Relaxed structures from a DFT study of the gas-phase protolysis MoI4 + HCOOH → Mo(HCOO)I3 + HI

They can include metastable forms and fragments. Learned potentials proposed many of the starting structures.

A free molecule (1 C, 1 H, 3 I, 1 Mo and 2 O atoms, triplet), relaxed in ωB97X-D3(BJ):
8
pbc="F F F"
Mo -0.084 -0.571 -0.624
I -2.498 -1.336 -0.383
I 1.045 -2.759 -1.32
I 0.247 0.822 -2.727
O 0.948 -0.099 1.025
C 0.316 1.007 1.297
H 0.625 1.58 2.189
O -0.598 1.356 0.543

A free molecule (1 C, 1 H, 3 I, 1 Mo and 2 O atoms, singlet), relaxed in ωB97X-D3(BJ):
8
pbc="F F F"
Mo 0.364 -0.689 -0.339
I -0.002 -3.211 -0.177
I 0.143 -0.307 -2.839
I 2.796 -0.488 0.358
O -1.078 -0.046 0.891
C -0.838 1.228 0.763
H -1.47 1.94 1.324
O 0.085 1.573 0.019

The reactants' complex (1 C, 2 H, 4 I, 1 Mo and 2 O atoms, triplet), relaxed in ωB97X-D3(BJ):
10
pbc="F F F"
Mo -0.658 -0.256 -1.227
I 1.836 -0.3 -1.829
I -1.47 -1.969 0.534
I -1.429 -1.654 -3.242
I -2.081 1.794 -1.769
O 0.035 1.031 0.509
C 0.74 0.879 1.494
H 1.088 1.741 2.087
O 1.171 -0.261 1.972
H 0.767 -1.004 1.471
